First-principles data

1. Ni substituting for Al at the coincidence interface of NiAl(110) with N-terminated wurtzite AlN(000-1), one antisite atom per 0.93 nm², matched at 8:11 surface cells, rotated by 12.4°, AlN strained by 3.7% and -2.7%: PBEsol (remark: the same calculation in r2SCAN missed its lab check; an idealized interface, with no sites tried inside the AlN; the conductor would break within itself first) Rice-Wang change in the work of separation per antisite atom (negative if embrittling) (antisite atom on the NiAl fracture surface) 0.25 eV